Formula; Symmetry; Case; Functional; Remark; Result; expt.
Ba6Bi3O2; I4/mmm; -; DFT (PBEsol); -; "elastic stiffness coefficient c33 57.23 GPa; elastic stiffness coefficient c44 11.17 GPa; Hill-averaged Poisson ratio 0.318; polycrystalline longitudinal sound velocity 2.857 km/s; S-wave velocity of the polycrystalline material 1.475 km/s; Debye temperature from elastic wave velocities 149.7 K"; -
HfTiAsB; No. 186; in the HfTiAsP lattice; DFT (PBEsol); -; "elastic stiffness coefficient c33 198.1 GPa; elastic stiffness coefficient c44 95.93 GPa; Hill-averaged Poisson ratio 0.206; polycrystalline longitudinal sound velocity 4.941 km/s; S-wave velocity of the polycrystalline material 3.007 km/s; Debye temperature from elastic wave velocities 384.5 K"; -
TiAgAl; No. 194; -; HSE06 hybrid DFT; -; "elastic stiffness coefficient c33 196.1 GPa; elastic stiffness coefficient c44 49.71 GPa; Hill-averaged Poisson ratio 0.274; polycrystalline longitudinal sound velocity 5.778 km/s; S-wave velocity of the polycrystalline material 3.223 km/s; Debye temperature from elastic wave velocities 419.5 K"; -
BaSrSbBr; No. 160; in the BaSrSbI lattice; DFT (PBEsol); -; "elastic stiffness coefficient c33 23.09 GPa; elastic stiffness coefficient c44 5.46 GPa; Hill-averaged Poisson ratio 0.318; polycrystalline longitudinal sound velocity 2.425 km/s; S-wave velocity of the polycrystalline material 1.252 km/s; Debye temperature from elastic wave velocities 121.0 K"; -
Sr2LaTaO6; No. 148; -; HSE06 hybrid DFT; -; "elastic stiffness coefficient c33 196.1 GPa; elastic stiffness coefficient c44 43.66 GPa; Hill-averaged Poisson ratio 0.325; polycrystalline longitudinal sound velocity 5.570 km/s; S-wave velocity of the polycrystalline material 2.839 km/s; Debye temperature from elastic wave velocities 382.3 K"; -
Sc2SeTe2; R-3m; -; r2SCAN+rVV10; -; "elastic stiffness coefficient c33 44.28 GPa; elastic stiffness coefficient c44 13.71 GPa; Hill-averaged Poisson ratio 0.227"; -
ScSiSe3; No. 162; -; rVV10; -; "elastic stiffness coefficient c33 37.06 GPa; elastic stiffness coefficient c44 8.38 GPa; Hill-averaged Poisson ratio 0.260"; -
LuTi3N4; No. 194; -; DFT (PBEsol); -; "elastic stiffness coefficient c33 500.3 GPa; elastic stiffness coefficient c44 190.7 GPa; Hill-averaged Poisson ratio 0.222; polycrystalline longitudinal sound velocity 8.104 km/s; S-wave velocity of the polycrystalline material 4.842 km/s; Debye temperature from elastic wave velocities 739.1 K"; -
BaIn2O4; R-3m; on the lattice of BaBi2O4; rev-vdW-DF2; -; "elastic stiffness coefficient c33 122.5 GPa; elastic stiffness coefficient c44 25.49 GPa; Hill-averaged Poisson ratio 0.205"; -
ordered Si0.5Ge0.5O2; No. 82; -; DFT (PBEsol); -; "elastic stiffness coefficient c33 61.87 GPa; elastic stiffness coefficient c44 20.86 GPa; polycrystalline longitudinal sound velocity 4.362 km/s; S-wave velocity of the polycrystalline material 2.736 km/s; Debye temperature from elastic wave velocities 360.8 K"; -
ordered Si0.5Ge0.5; No. 115; -; DFT (PBEsol); -; "elastic stiffness coefficient c33 136.1 GPa; elastic stiffness coefficient c44 67.15 GPa; Hill-averaged Poisson ratio 0.223; empirically predicted hardness HV 8.375 GPa; polycrystalline longitudinal sound velocity 6.318 km/s; S-wave velocity of the polycrystalline material 3.771 km/s"; -
CaNbB4; No. 191; -; DFT (PBEsol); -; "elastic stiffness coefficient c33 363.9 GPa; elastic stiffness coefficient c44 168.5 GPa; Hill-averaged Poisson ratio 0.132; polycrystalline longitudinal sound velocity 9.717 km/s; S-wave velocity of the polycrystalline material 6.327 km/s; Debye temperature from elastic wave velocities 950.3 K"; -
Na2BeGeSb2; No. 156; -; DFT (PBEsol); -; "elastic stiffness coefficient c33 38.67 GPa; elastic stiffness coefficient c44 7.15 GPa; median of the energy distribution of optical transitions 2.669 eV; Hill-averaged Poisson ratio 0.277; polycrystalline longitudinal sound velocity 3.713 km/s; S-wave velocity of the polycrystalline material 2.062 km/s"; -
SrPdAl; No. 189; -; DFT (PBEsol); -; "elastic stiffness coefficient c33 109.7 GPa; elastic stiffness coefficient c44 35.94 GPa; Hill-averaged Poisson ratio 0.333; polycrystalline longitudinal sound velocity 4.164 km/s; S-wave velocity of the polycrystalline material 2.083 km/s; Debye temperature from elastic wave velocities 249.5 K"; -
TaNi3; No. 194; -; r2SCAN meta-GGA; -; "elastic stiffness coefficient c33 420.2 GPa; elastic stiffness coefficient c44 73.83 GPa; Hill-averaged Poisson ratio 0.313; polycrystalline longitudinal sound velocity 5.564 km/s; S-wave velocity of the polycrystalline material 2.901 km/s; Debye temperature from elastic wave velocities 422.4 K"; -
HfTiPd2Ge4; No. 99; -; HISS; -; "elastic stiffness coefficient c33 211.1 GPa; elastic stiffness coefficient c44 78.00 GPa; Hill-averaged Poisson ratio 0.288; polycrystalline longitudinal sound velocity 4.899 km/s; S-wave velocity of the polycrystalline material 2.672 km/s; Debye temperature from elastic wave velocities 351.1 K"; -
ScMo2B6; No. 191; -; r2SCAN meta-GGA; -; "elastic stiffness coefficient c33 381.5 GPa; elastic stiffness coefficient c44 200.0 GPa; Hill-averaged Poisson ratio 0.209; polycrystalline longitudinal sound velocity 9.304 km/s; S-wave velocity of the polycrystalline material 5.644 km/s; Debye temperature from elastic wave velocities 893.4 K"; -
Ni2CuGa; No. 123; -; DFT (PBEsol); -; "elastic stiffness coefficient c33 244.2 GPa; elastic stiffness coefficient c44 127.5 GPa; Hill-averaged Poisson ratio 0.309; polycrystalline longitudinal sound velocity 5.734 km/s; S-wave velocity of the polycrystalline material 3.017 km/s; Debye temperature from elastic wave velocities 448.4 K"; -
MgLi2SnS4; I-42m; -; r2SCAN meta-GGA; -; "elastic stiffness coefficient c33 50.51 GPa; elastic stiffness coefficient c44 23.68 GPa; Hill-averaged Poisson ratio 0.311; polycrystalline longitudinal sound velocity 4.952 km/s; S-wave velocity of the polycrystalline material 2.594 km/s; Debye temperature from elastic wave velocities 307.6 K"; -
SnS2; R-3m; -; rev-vdW-DF2; -; "elastic stiffness coefficient c33 28.51 GPa; elastic stiffness coefficient c44 8.35 GPa; Hill-averaged Poisson ratio 0.243"; -
HfNbSnS6; No. 146; -; r2SCAN+rVV10; -; "elastic stiffness coefficient c33 34.13 GPa; elastic stiffness coefficient c44 10.56 GPa; Hill-averaged Poisson ratio 0.227"; -
TiGe2O6; No. 162; in the ZrGe2O6 lattice; r2SCAN meta-GGA; -; "elastic stiffness coefficient c33 267.7 GPa; elastic stiffness coefficient c44 122.0 GPa; Hill-averaged Poisson ratio 0.214; polycrystalline longitudinal sound velocity 7.933 km/s; S-wave velocity of the polycrystalline material 4.783 km/s; Debye temperature from elastic wave velocities 719.3 K"; -
Ni5Li2Sn; No. 139; -; DFT (PBEsol); -; "elastic stiffness coefficient c33 137.0 GPa; elastic stiffness coefficient c44 90.97 GPa; Hill-averaged Poisson ratio 0.354; polycrystalline longitudinal sound velocity 4.653 km/s; S-wave velocity of the polycrystalline material 2.213 km/s; Debye temperature from elastic wave velocities 328.2 K"; -
lithium gallium selenide; No. 115; -; DFT (PBEsol); -; "elastic stiffness coefficient c33 55.01 GPa; elastic stiffness coefficient c44 15.93 GPa; Hill-averaged Poisson ratio 0.319; polycrystalline longitudinal sound velocity 3.864 km/s; S-wave velocity of the polycrystalline material 1.991 km/s; Debye temperature from elastic wave velocities 234.4 K"; -
Hf5C4O; R-3m; -; DFT (PBEsol); -; "elastic stiffness coefficient c33 430.5 GPa; elastic stiffness coefficient c44 160.6 GPa; Hill-averaged Poisson ratio 0.215; polycrystalline longitudinal sound velocity 5.923 km/s; S-wave velocity of the polycrystalline material 3.568 km/s; Debye temperature from elastic wave velocities 510.8 K"; -
Nb2PtNiCu2Al2; P-4m2; -; r2SCAN meta-GGA; -; "elastic stiffness coefficient c33 220.6 GPa; elastic stiffness coefficient c44 69.16 GPa; Hill-averaged Poisson ratio 0.389; polycrystalline longitudinal sound velocity 5.232 km/s; S-wave velocity of the polycrystalline material 2.230 km/s; Debye temperature from elastic wave velocities 309.4 K"; -
MnTe; P63/mmc; -; DFT-LDA; not the ground state; "elastic stiffness coefficient c33 70.44 GPa; elastic stiffness coefficient c44 43.26 GPa; Hill-averaged Poisson ratio 0.239; polycrystalline longitudinal sound velocity 3.622 km/s; S-wave velocity of the polycrystalline material 2.122 km/s; Debye temperature from elastic wave velocities 254.2 K"; MnTe (hexagonal, P63/mmc): longitudinal speed of sound = 3.42 km/s (82 K, in 40 kOe magnetic field), transverse speed of sound = 1.83 km/s (81 K, in 40 kOe magnetic field), Debye temperature = 160 K
Nb10Ge7; No. 162; -; r2SCAN meta-GGA; -; "elastic stiffness coefficient c33 334.3 GPa; elastic stiffness coefficient c44 80.08 GPa; Hill-averaged Poisson ratio 0.278; polycrystalline longitudinal sound velocity 6.123 km/s; S-wave velocity of the polycrystalline material 3.394 km/s; Debye temperature from elastic wave velocities 440.1 K"; -
MnMoP2; No. 194; -; DFT (PBEsol); -; "elastic stiffness coefficient c33 391.2 GPa; elastic stiffness coefficient c44 198.1 GPa; largest single-site spin moment (m_max) 1.500 μB; Hill-averaged Poisson ratio 0.236; polycrystalline longitudinal sound velocity 7.510 km/s; S-wave velocity of the polycrystalline material 4.415 km/s"; -
BaLaTi2N5; No. 123; in the BaLaTi2O5 lattice; r2SCAN meta-GGA; -; "elastic stiffness coefficient c33 269.6 GPa; elastic stiffness coefficient c44 91.11 GPa; Hill-averaged Poisson ratio 0.310; polycrystalline longitudinal sound velocity 7.062 km/s; S-wave velocity of the polycrystalline material 3.708 km/s; Debye temperature from elastic wave velocities 518.2 K"; -
SrAgSn; No. 189; -; DFT (PBEsol); -; "elastic stiffness coefficient c33 82.43 GPa; elastic stiffness coefficient c44 33.35 GPa; Hill-averaged Poisson ratio 0.264; polycrystalline longitudinal sound velocity 3.570 km/s; S-wave velocity of the polycrystalline material 2.021 km/s; Debye temperature from elastic wave velocities 226.3 K"; -
Pb4CdSeTe4; No. 139; -; DFT (PBEsol); -; "elastic stiffness coefficient c33 120.6 GPa; elastic stiffness coefficient c44 12.86 GPa; median of the energy distribution of optical transitions 1.954 eV; Hill-averaged Poisson ratio 0.265; polycrystalline longitudinal sound velocity 3.078 km/s; S-wave velocity of the polycrystalline material 1.741 km/s"; -